First-principles data

Within SCAN+rVV10, rhombohedral AlGaNP [No. 160] is found to have a computed bandgap energy of 0.00 eV.